Computed values

r²SCAN run on K2Li2HfS4 (C2/m), +2.25% shear strain between [010] and [001] (remark: doubtful) finished: directionally averaged hole effective mass (harmonic mean) = 0.771 mₑ
GGA-PBEsol run on zinc-blende cadmium(II) selenide (#216) finished: directionally averaged hole effective mass (harmonic mean) = 0.130 mₑ, modulus of rigidity (Hill average) = 15.31 GPa, isotropic Young's modulus in the Voigt–Reuss–Hill (VRH) scheme = 41.85 GPa, elastic stiffness coefficient c11 = 63.93 GPa, elastic stiffness coefficient c12 = 46.68 GPa; vs experimental value: CdSe (F-43m): Young's modulus 53 GPa (film, on GaSb (211)B substrate, nanoindentation); CdSe (P63mc): hole mass 0.6 m_e, shear modulus 15.3 GPa
rev-vdW-DF2 run on Al₄Ga₄Te₃SeS₄ (#156), ε = -4.5% along [112̄0], all other strain components zero (remark: doubtful) finished: directionally averaged hole effective mass (harmonic mean) = 0.260 mₑ
r²SCAN run on Cd₄ZnS₃Se₂ (#160) finished: directionally averaged hole effective mass (harmonic mean) = 0.388 mₑ
DFT-LDA run on molybdenum(IV) selenide (#187), at p = 4 GPa finished: directionally averaged hole effective mass (harmonic mean) = 0.988 mₑ; vs experimental value: MoSe2 (phase not stated): hole mass 0.75 m_e (monolayer, spin-resolved, heavier of two spin-split valence bands)
GGA-PBEsol run on PbAg2GeO4 (I222), at 4 GPa finished: directionally averaged hole effective mass (harmonic mean) = 0.829 mₑ
MS-B86bl run on Cd₂Mg₂Cs₄Sb₃As (#42), at p = 0.5 GPa finished: directionally averaged hole effective mass (harmonic mean) = 0.410 mₑ
mBEEF run on InAsF6 (R-3) finished: directionally averaged hole effective mass (harmonic mean) = 4.090 mₑ
GGA-PBEsol run on AlB₄As₅ (#44) (remark: doubtful) finished: directionally averaged hole effective mass (harmonic mean) = 0.275 mₑ
TASK run on cubic double perovskite lead scandium tantalum oxide (remark: doubtful) finished: directionally averaged hole effective mass (harmonic mean) = 0.796 mₑ
GGA-PBEsol run on RbCl₂ (#139), +3% biaxial strain parallel to (110) (remark: doubtful: two programs disagree under PBEsol) finished: directionally averaged hole effective mass (harmonic mean) = 2.319 mₑ
GGA-PBEsol run on PbHfSr₂O₆ (#146) (remark: doubtful) finished: directionally averaged hole effective mass (harmonic mean) = 1.309 mₑ
WC run on ordered MgSe₀.₁₂₅Te₀.₈₇₅ (#42), -0.75% biaxial strain parallel to (100) finished: directionally averaged hole effective mass (harmonic mean) = 0.441 mₑ
rev-vdW-DF2 run on TiHfS₃Se (#6), keeping the HfZrS₃Se lattice (remark: doubtful: the gap is so narrow that the bands may be inverted) finished: directionally averaged hole effective mass (harmonic mean) = 0.668 mₑ
GGA-PBEsol run on SnGe₂SiO₈ (#65), -0.8% [010] uniaxial strain finished: directionally averaged hole effective mass (harmonic mean) = 1.363 mₑ, strain energy per atom = 0.966 meV atom⁻¹, longitudinal stress in uniaxial tension (+) or compression (−) = -3.500 GPa
rev-vdW-DF2 run on SeOCl₂ (#29) finished: directionally averaged hole effective mass (harmonic mean) = 2.041 mₑ
HSE06+D3(BJ) run on C₁₀H₁₀Br₂CdN₆O₂ (#2) (remark: doubtful) finished: directionally averaged hole effective mass (harmonic mean) = 1.154 mₑ
r2SCAN+D3(BJ) run on SbNO₂F₆ (#65) (remark: doubtful) finished: directionally averaged hole effective mass (harmonic mean) = 4.402 mₑ
optPBE-vdW run on alpha-mercury(II) sulfide, at p = 2 GPa finished: directionally averaged hole effective mass (harmonic mean) = 1.189 mₑ
HSE run on WLiNaO₄ (#82), keeping the NaLiCrO₄ lattice (remark: doubtful) finished: directionally averaged hole effective mass (harmonic mean) = 5.464 mₑ
r²SCAN run on Sn₂ZrHfS₈ (#12), +2.4% biaxial (001) strain at constant perpendicular cell length (remark: doubtful) finished: directionally averaged hole effective mass (harmonic mean) = 0.504 mₑ
TASK run on Ba2CrNbO6 (Fm-3m) (remark: not the ground state; doubtful) finished: directionally averaged hole effective mass (harmonic mean) = 2.909 mₑ
DFT-LDA run on Be₂Cd₃STe₄ (#8) (remark: doubtful) finished: directionally averaged hole effective mass (harmonic mean) = 0.256 mₑ
r²SCAN run on ordered In₀.₂Ga₀.₈N (#8) finished: directionally averaged hole effective mass (harmonic mean) = 0.354 mₑ
r²SCAN run on AlIn₂ScN₄ (#139) (remark: doubtful) finished: directionally averaged hole effective mass (harmonic mean) = 0.575 mₑ
GGA-PBEsol run on Nb₂BaAg₂O₇ (#139) finished: directionally averaged hole effective mass (harmonic mean) = 1.587 mₑ
HISS run on CH₃N₃O₂Se (#2), +0.8% biaxial strain parallel to (010) (remark: doubtful) finished: directionally averaged hole effective mass (harmonic mean) = 3.722 mₑ
r2SCAN+D3(BJ)-ATM run on Al₂Y₂Sc₃N₇ (#160) finished: directionally averaged hole effective mass (harmonic mean) = 0.452 mₑ
r²SCAN run on MgLi₂I₄ (#65) (remark: doubtful) finished: directionally averaged hole effective mass (harmonic mean) = 0.764 mₑ
r²SCAN run on MgCdGe2As4 (P1) finished: directionally averaged hole effective mass (harmonic mean) = 0.127 mₑ, energy relative to the I4̄ ordering = 0.337 meV atom⁻¹
r2SCAN+rVV10 run on 2H-WTe2 (P63/mmc), at 1 GPa (remark: doubtful: two programs disagree under rev-vdW-DF2) finished: directionally averaged hole effective mass (harmonic mean) = 1.131 mₑ
GGA-PBEsol run on Mn₂BeMgTe₄ (#8), +3% [010] uniaxial strain finished: directionally averaged hole effective mass (harmonic mean) = 0.996 mₑ, largest atomic spin magnetic moment = 4.129 μ_B, strain energy per atom = 2.992 meV atom⁻¹, longitudinal stress in uniaxial tension (+) or compression (−) = 1.123 GPa